La4Y4SnGe3O2 in Amm2 by GAM (remark: doubtful: it includes the strain energy of another functional's geometry) => enthalpy of mixing ΔH_mix from the I4/mmm end members La2Y2Sn2O and La2Y2Ge2O 7.132 meV atom⁻¹